Simulation summary

[PBEsol] perovskite SrZrO3 with 2 La for Sr and 1 Sr vacancy in 8 formula units, lowest arrangement found, stress-free, space group Pm, pseudocubic axes a ≤ b ≤ c, single domain at 0 K and fixed strain (remark: not checked against measurements; the cell is polar, so this may be a frozen ferroelectric's response): relative permittivity εr in the b direction from the D–E chord between ±1 MV/cm = 38.4, induced polarisation along the b axis at 1 MV/cm, in the stiffer sense = 3.22 μC/cm², volumetric capacitive energy density at 1 MV cm⁻¹ along b, for the field sign giving the smaller induced polarization = 1.59 J/cm³, electric-field-induced polarisation under 1 MV/cm in the more polarisable sense of the b axis = 3.39 μC/cm², ESD at 1 MV/cm along b (softer bias polarity) = 1.70 J/cm³
[HSE06] interstitial H in amorphous In-Mg-O with an In/Mg atomic ratio of 5/1, mean over samples (remark: a learned potential made the glass; not checked against measurements; the RPA puts such levels lower in energy; some of its traps are shallow in r2SCAN, and may ionise in a larger cell): depth of the thermodynamic transition level ε(+1/-1) below the CBM, using the most stable site for each charge = -0.95 eV